Pd2CuAl3 [P4/mmm]
functional: DFT (r2SCAN)
ΔH<sub>f</sub>: -0.69 eV/atom

C<sub>2</sub>HfSi [P3m1], uniaxial [0001] strain of -0.5%
functional: MN12-SX
computed E<sub>g</sub> (direct): 2.240 eV

GePt<sub>2</sub>SiTi<sub>2</sub> [P-4m2], +1.2% (001) biaxial strain
functional: hybrid DFT (HSE06)
computed E<sub>g</sub> (direct): 1.618 eV

hafnium digermanide (HfGe<sub>2</sub>) [Fddd]
functional: hybrid DFT (HSE06)
wavenumber of the lowest-lying optical phonon at the Brillouin zone centre (negative if imaginary): 93.80 cm^-1